formula & method & result \\
\hline
CoAl(110) [Pm-3m]/Te2SO7(110) [Pmn2_1], coincidence cell 2 & r2SCAN+rVV10 & closest atomic contact across the interface 1.74 Å; interface dipole potential -0.730 eV \\
Ir2P(111) [Fm-3m]/BaSe(100) [Fm-3m] & r2SCAN+rVV10 & closest atomic contact across the interface 2.51 Å; interface dipole potential 1.93 eV \\
Im-3m K(100) on Pnma Ba3GeO(010) & r2SCAN+rVV10 & closest atomic contact across the interface 2.74 Å; interface dipole potential 0.716 eV \\
TiW(110) [Fd-3m] [bcc (110)]/BaSrTi2O6(100) [I4mm] [perovskite (110)] & r2SCAN+rVV10 & closest atomic contact across the interface 2.05 Å; interface dipole potential 0.808 eV \\
Pm-3m HoTl(100) on Fm-3m MgO(100) & r2SCAN+rVV10 & closest atomic contact across the interface 2.41 Å; interface dipole potential 2.42 eV \\
Gd2BiO2(101) [I4/mmm]/CaMoO4(001) [I4_1/a] & r2SCAN+rVV10 & closest atomic contact across the interface 2.10 Å; interface dipole potential -1.91 eV \\
Al(111) [Fm-3m]/Ba3V2O8(0001) [R-3m] & r2SCAN+rVV10 & closest atomic contact across the interface 1.90 Å; interface dipole potential 3.56 eV \\
I4/mmm ZrH2(101) on P63mc CdSe(10-10) & r2SCAN+rVV10 & closest atomic contact across the interface 2.42 Å; interface dipole potential -1.02 eV \\
Au(110) [Fm-3m]/Ca3AsN(100) [Pnma] & r2SCAN+rVV10 & closest atomic contact across the interface 2.12 Å; interface dipole potential 3.14 eV \\
SrSn(010) [Cmcm]/Cu2O(111) [Pn-3m] & r2SCAN+rVV10 & closest atomic contact across the interface 2.35 Å; interface dipole potential -1.97 eV \\
NiSb(10-10) [P6_3/mmc]/ZrO2(001) [P4_2/nmc] & r2SCAN+rVV10 & closest atomic contact across the interface 2.34 Å; interface dipole potential 0.125 eV \\
AuSn(0001) [P6_3/mmc]/AgCuS(001) [Cmcm] & r2SCAN+rVV10 & closest atomic contact across the interface 2.51 Å; interface dipole potential -0.904 eV \\
P63/mmc MoTe2(0001) on 4H SiC(0001)A & r2SCAN+rVV10 & closest atomic contact across the interface 2.86 Å \\
Pt(100) [Fm-3m]/MgSe2(100) [Pa-3] & r2SCAN+rVV10 & closest atomic contact across the interface 2.39 Å; interface dipole potential 0.530 eV \\
CuAl2(110) [I4/mcm]/RuGa2(010) [Fddd] & r2SCAN+rVV10 & closest atomic contact across the interface 2.49 Å; interface dipole potential -0.375 eV \\
NbAs2(001) [C2/m]/SnS(100) [Pnma] & r2SCAN+rVV10 & closest atomic contact across the interface 2.51 Å; interface dipole potential 0.572 eV \\
NiSb(10-10) [P6_3/mmc]/NaNO3(10-14) [R-3c] & r2SCAN+rVV10 & closest atomic contact across the interface 3.26 Å; interface dipole potential -0.00375 eV \\
Sc3InN(110) [Pm-3m]/LaTaO4(001) [P2_1/c], coincidence cell 2 & r2SCAN+rVV10 & closest atomic contact across the interface 2.01 Å; interface dipole potential 0.485 eV \\
W2C(111) [Pbcn]/Ca2ZnN2(001) [I4/mmm] & r2SCAN+rVV10 & closest atomic contact across the interface 1.82 Å; interface dipole potential 2.83 eV \\
I41/amd Sn(100) on Pnma LaScO3(100), fit 2 & r2SCAN+rVV10 & closest atomic contact across the interface 2.19 Å; interface dipole potential 0.978 eV \\
Fm-3m Ag(110) on I-42d ZnSnAs2(110) & r2SCAN+rVV10 & closest atomic contact across the interface 2.56 Å; interface dipole potential -0.532 eV \\
Pm-3m ScAl3(110) on P3221 SiO2(01-11) & r2SCAN+rVV10 & closest atomic contact across the interface 1.79 Å \\
NbN(10-11) [P-6m2]/Sr2Sn(001) [Pnma] & r2SCAN+rVV10 & closest atomic contact across the interface 2.74 Å; interface dipole potential 1.08 eV \\
CoSn(0001) [P6/mmm]/InGaSb2(100) [P-4m2] [zincblende (110)] & r2SCAN+rVV10 & closest atomic contact across the interface 2.32 Å; interface dipole potential 0.197 eV \\
MoSi2(001) [I4/mmm]/YCuS2(100) [Pnma] & r2SCAN+rVV10 & closest atomic contact across the interface 2.21 Å; interface dipole potential -0.0488 eV \\
TaRu(110) [P4/mmm]/InN(10-10) [P6_3mc] & r2SCAN+rVV10 & closest atomic contact across the interface 1.93 Å; interface dipole potential 0.277 eV \\
NbSe2(0001) [P6_3/mmc]/CdS(10-10) [P6_3mc] & r2SCAN+rVV10 & closest atomic contact across the interface 2.87 Å; interface dipole potential -0.0298 eV \\
Ag(111) [Fm-3m]/ZnAs(100) [Pbca] & r2SCAN+rVV10 & closest atomic contact across the interface 2.48 Å; interface dipole potential -0.550 eV \\
InAs(110) [F-43m]/Cu2O(110) [Pn-3m] & r2SCAN+rVV10 & closest atomic contact across the interface 2.28 Å \\
Nb(110) [Im-3m]/SrZnF4(101) [I4_1/a] & r2SCAN+rVV10 & closest atomic contact across the interface 2.23 Å; interface dipole potential 1.15 eV \\
TaS2(0001) [P6_3/mmc]/Sr3SiO5(101) [P4/ncc] & r2SCAN+rVV10 & closest atomic contact across the interface 1.57 Å; interface dipole potential 1.97 eV \\
Ti4O5(100) [I4/m]/Ba3In2O6(001) [I4/mmm] & r2SCAN+rVV10 & closest atomic contact across the interface 1.87 Å; interface dipole potential 0.229 eV \\